Simulation summary

PtMn₂Zn₃₇Te₄₀ (#6)
functional: r²SCAN+rVV10
net magnetic moment μ: 0.00 μ_B/atom

GaLa₂Se (#63)
functional: PBEsol
volumetric mass density: 6.43 g/cc
energy relative to competing phases: 26 meV/atom
N(E_F): 0.72 per eV per atom